Q: What does HSE06 on r2SCAN geometries give for H_i at the C-terminated core of the 90° Shockley partial of a basal-plane dislocation in SiC [P6₃mc] (4H polytype, Burgers vector 1/3⟨1-100⟩, line along ⟨11-20⟩, glide plane (0001), core structure: glide set, with the double-period reconstruction, one defect per 12.3 Å of line) (remark: the same calculation in r2SCAN missed its lab check in Si)?
A: The segregation energy from the bulk (charge state +1) to the dislocation core (charge state 0), Fermi level at mid-gap, sign chosen so that positive means attraction is 1.77 eV, the binding energy to the dislocation in charge state +1 (positive = attractive) is 1.31 eV and the binding energy to the dislocation in charge state -1 (positive = attractive) is 1.69 eV.

Q: What does LC-ωPBE-D3(BJ)/SMD//B3LYP-D4 give for the Si-N cleavage reaction in the SiN_x wet etch by aqueous HF (model cluster Si(NH₂)₂F-NHSiH₃) (1 M etchant, 4 more waters treated explicitly, associative channel) (remark: this method missed its lab check; in ωB97M-V/SMD it lies below a neighboring minimum, so is no barrier from that side)?
A: The G_rel of the 4th TS (H transfer, 25 °C, zero at separated reactants) is -48.6 kJ mol⁻¹.

Q: What does HISS give for amorphous InGaZnO₄ (quenching rate = 3 K/ps) containing one interstitial O₂ molecule (at the edge of a void, where it stays an S = 1 O₂ molecule at net charge 0, neither O attached to a metal, electron chemical potential at the CBM, O₂ gas reservoir) (remark: a learned potential made the glass; not checked against measurements, and a related check on crystals missed; without dispersion; one site in one model; includes a lasting rearrangement of the glass)?
A: The defect formation energy, q = -1 is 0.26 eV and the defect formation energy, q = -2 is -0.27 eV.

Task: estimate the LAK on r2SCAN geometries result for an O vacancy (charge +1; the missing O was bonded to 1 In, 1 Ga and 2 Zn; nearest metals Zn at 1.8 Å, Ga at 1.9 Å, In at 2.2 Å, Zn at 2.4 Å and In at 3.4 Å) in In-Ga-Zn oxide (amorphous, 1:1:2 metal atomic ratio) (remark: not checked against measurements; a learned potential made the glass; it may ionize in a larger cell; this form is never the stable one in HSE06).
Answer: root-mean-square width of the entire electron spin resonance spectrum arising from indium, gallium and hydrogen hyperfine interactions 41.5 mT, standard deviation of the full EPR spectrum due to In, Ga and H hyperfine splittings excluding the largest-contributing nucleus 14.8 mT and fractional spin participation ratio in a supercell of approximately 160 atoms 0.065

Q: What does r2SCAN molecular dynamics give for a recoiling Si atom in Si3N4 (β-Si3N4 structure, bonded to 4 N, 182-atom cell at 0 K, kicked along [-0.11 -0.13 0.24 1], 23° from pointing at a bonded neighbour, on a line that passes 0.7 Å from the N atom 1.6 Å ahead, one trajectory after a recoil of 56.3 eV)?
A: The kinetic energy of the primary knock-on atom at 36.29 fs is 1.72 eV, the kinetic energy of the primary knock-on atom at 54.89 fs is 1.60 eV, the kinetic energy of the primary knock-on atom at 83.69 fs is 4.22 eV, the kinetic energy of the primary knock-on atom at 123.56 fs is 0.03 eV, the kinetic energy of the primary knock-on atom at 184.13 fs is 0.17 eV and the kinetic energy of the primary knock-on atom at 275.3 fs is 0.05 eV.

Task: estimate the r2SCAN+rVV10//rev-vdW-DF2 result for the reaction Ru(acac)2(CO)2* → Ru(CH3C(O)CHC(CH2)O)(acac)(CO)2* + H* on Ru(0001) (acac: acetylacetonate) (remark: this method puts whole depositions too far uphill).
Answer: reaction energy E_rxn, non-interacting separate adsorbates -1.80 eV

Q: What does DD-r2SCAN give for the Sc(Si) defect in Si (most favourable atomic arrangement for each defect charge)?
A: The lowest principal elastic dipole moment at charge 0 (positive sign: defect expands the lattice) is 7.2 eV, the intermediate eigenvalue of the elastic dipole tensor in charge state 0 (positive for lattice expansion) is 8.4 eV and the P_1 in the 0 charge state (elastic dipole principal values ordered P_1 ≥ P_2 ≥ P_3, positive for dilatation of the crystal) is 8.4 eV.

Task: estimate the DFT (r2SCAN) result for single hydrogen atom at an oxygen vacancy site in amorphous In-Ga-Zn oxide, cation ratio In:Ga:Zn = 1:2:1 (q = +1, H–Ga = 1.61 Å, H–In = 1.92 Å, nearest O at 2.56 Å from H) (remark: a learned potential made the glass; this method's wavenumbers just missed their lab check).
Answer: maximum harmonic vibrational wavenumber of H 1853 1/cm and Bader net charge on hydrogen -0.48 e